Calculations on Pd2AuSi4 (space group R-3m) with DFT (r2SCAN) yield a cell parameter a of 3.882 Å and a lattice parameter c of 26.32 Å.
Calculations on a film with its surfaces parallel to the (010) planes of IrAsTe (approximately 12 Å thick, with Se on the outermost Te sites) with OFR2 yield a calculated bandgap energy of 0.82 eV.
With WC, we obtain for Ba2LaAu (space group P4mm) (remark: doubtful: it includes the strain energy of another functional's geometry) a heat of formation of -0.22 eV per atom.
With PBEsol+DMFT, we obtain for a (11-20)-oriented surface of FePt2Au (space group R-3m) (t_film = 6.9 Å) a long-time d-shell moment in the paramagnet (maximum over sites) of 2.965 Bohr magnetons and a largest unscreened (instantaneous) d-shell local moment of 3.081 Bohr magnetons.
Calculations on a neutral nitrogen-on-arsenic antisite defect in Al4NP2As (space group Cm) (vs. pure elements, 32 atoms/cell) with DFT (r2SCAN) (remark: doubtful: it includes the strain energy of another functional's geometry) yield a formation enthalpy of -0.09 eV.
Calculations on manganese incorporated on the cobalt sublattice (site 1 of 3) in Ru2RhCo3Al6 (space group P1) (substitution level 1/9) with DFT (r2SCAN) (remark: doubtful) yield a cell parameter a of 2.975 Å, a b lattice parameter of 6.486 Å, a lattice parameter c of 8.201 Å and a mean distance between the dopant and its 14 nearest neighbours of 2.723 Å.
Calculations on AuHgS (space group C2/m) with DFT-LDA yield a conduction-band effective mass of 0.23 mₑ.
Calculations on aluminum incorporated on the arsenic sublattice in Cu3AsTe4 (space group Pmn2_1) (substitution level 1/4) with DFT (PBEsol) yield a substitution energy E_sub of -1.38 eV.
Calculations on a neutral S vacancy (site 8 of 8) in Cd7HgS8 (space group P3m1) (48-atom cell, from the pure elements) with hybrid DFT (HSE06) (remark: doubtful: it includes the strain energy of another functional's geometry) yield a formation enthalpy of 2.40 eV.
Calculations on a (010)-oriented surface of Y2NiSi2 (space group C2/m) (t_film = 8.3 Å) with DFT (PBEsol) yield a surface energy of 1.80 J m⁻².
With DFT (r2SCAN), we obtain for a (101)-oriented surface of Sr2Pd (space group I4/mcm) (t_film = 5.1 Å) a surface energy of 0.46 J m⁻².
With rVV10, we obtain for an isolated sheet of Sn2HfF8 (space group C2/m) (1-layer-thick film) a CBM depth below vacuum of 2.01 eV.
With DFT (PBEsol), we obtain for the (110) surface of FrRbMnF6 (space group F-43m) (9.4 Å film) a largest atomic spin magnetic moment of 2.482 Bohr magnetons.
Calculations on Pb3Nb2O8 (space group R-3m) with DFT (PBEsol) yield a heat of formation of -1.98 eV per atom.
With PET-OMat-S+D3(BJ) (machine-learned potential), we obtain for AgAlSe2 (space group P-4m2) a Hill-averaged shear modulus GH of 16.26 GPa, a polycrystalline Young's modulus (Hill) of 44.71 GPa, an elastic modulus C11 of 89.76 GPa, an elastic modulus C12 of 32.42 GPa, an elastic modulus C13 of 52.30 GPa and an elastic modulus C33 of 85.92 GPa.
With DFT-LDA, we obtain for magnesium incorporated on the aluminum sublattice in AlSBr (space group C2/m) (substitution level 1/12) a M_tot per cell of 0.997 Bohr magnetons and a largest atomic spin magnetic moment of 0.582 Bohr magnetons.